RuCpEt(CO)2 adsorbed on bare Ru(0001), coverage 0.99 per nm², intact by vdW-DF2 (remark: at best metastable, as a reacted form is lower in r2SCAN+rVV10) -> shortest bond from adsorbate C to surface Ru 2.03 Å